1. baddeleyite-type HfO$_{2}$, B at an interstitial site, charge +2, spin 1/2, about C1 symmetry, nucleus: Hf with 7 O at 2.01 to 2.32 Å, 4.5 Å from the atom with the most spin: DD-PBE0 on HSE06 geometries (remark: this charge is never the stable one; the isotropic part lacks core polarization) isotropic hyperfine coupling constant of ¹⁷⁷Hf 25.3 MHz, dipolar ¹⁷⁷Hf hyperfine coupling constant T (A∥ = a$_{iso}$ + 2T) 1.09 MHz
2. Si$_{3}$N$_{4}$(0001) (β phase, NH$_{2}$: 6.0 nm⁻², NH: 6.0 nm⁻²), Si atom (in Cl2Si; bonded to 2 Cl, and to N and Si of the surface) of reacted SiCl2 (turned into Cl2H2NSi (with NH2 from the slab, on Si)), coverage 0.67 per nm²: PBEsol ΔSCF on r2SCAN+rVV10 geometries (remark: not checked against measurements; other products may be lower) Si 2p3/2 core-level shift with respect to Si bound to 2 Cl atoms in gaseous SiCl$_{2}$ -3.53 eV
3. aqueous hydrolysis of the silicon–nitrogen bond by H2O in silicon nitride modeled as the Si(NH$_{2}$)F$_{2}$-NHSiH$_{3}$ cluster, 3 further explicit waters, in pure water, associative path: ωB97M-V/C-PCM//B3LYP-D4 (remark: this method missed its lab check) G$_{rel}$ of the reactant complex (RC) at 25 °C, with the infinitely separated reactants set to zero 22.7 kJ/mol, ΔG‡(TS1) vs. separated reactants (Si–O formation, 25 °C) 41.9 kJ/mol, ΔG(INT1, adduct) at 25 °C relative to separated reactants 25.9 kJ/mol, Gibbs energy ΔG of transition state 2 (transfer of hydrogen) relative to the infinitely separated reactants at 25 °C 46.5 kJ/mol, relative free energy at 25 °C of the adduct formed as the second intermediate, with the sum of the isolated reactants set to zero 43.6 kJ/mol, Gibbs energy of the third reaction intermediate (adduct) minus the summed Gibbs energies of the individual reactants at 25 °C -31.4 kJ/mol
4. Hf2Cd (space group I4/mmm): r2SCAN meta-GGA a-axis lattice constant 3.067 Å, unit cell dimension c 13.776 Å; vs expt.: a = 3.27, c = 11.88 Å (MoSi2 type)